Calculated properties

crystal, case, method, remark, work of separation (at the weakest cut) [J/m²]
fcc Rh(111)/Cl/fcc Rh(111) junction with 7.1 Cl atoms per nm², "layers from bottom to top, close-packed rows in parallel, the two leads related by a twin", r²SCAN, this method missed its lab check; an idealized interface, 1.53